Simulation summary

Formula; Functional; Remark; Result
MoRu/a-ZrO₂ interface; DFT-r2SCAN; "a learned potential made the glass; this method failed a lab check: effective work function on HfO₂"; effective metal work function 4.155 eV
CdSnAs₂(101) on a CdSnP₂(101) substrate, fit 3; r2SCAN+rVV10 with dielectric-dependent hybrid r2SCAN band edges; not checked against measurements; "band offset VBM(CdSnAs₂) − VBM(CdSnP₂) 0.44 eV; band offset CBM(CdSnAs₂) − CBM(CdSnP₂) -0.66 eV"
Mg₂Ge(111)/Ag₃PSe₄(010) interface; r2SCAN+rVV10; -; "W_sep 0.74 J/m2; d_min (film–substrate) 2.49 Å; interfacial dipole energy -1.47 eV"
cubic CdSe(110) on an InTaO₄(110) substrate; r2SCAN+rVV10 with HSE06 band edges; -; "band offset VBM(CdSe) − VBM(InTaO₄) 1.96 eV; band offset CBM(CdSe) − CBM(InTaO₄) -2.01 eV"